{"compound": "Cu₂ScInW₄O₁₆", "space_group": "C2, No. 5", "method": "hybrid DFT (HSE06)", "remark": "doubtful: it includes the strain energy of another functional's geometry", "energy of mixing from CuInW2O8 and CuScW2O8 in the C2/c structure [meV/atom]": 0.122}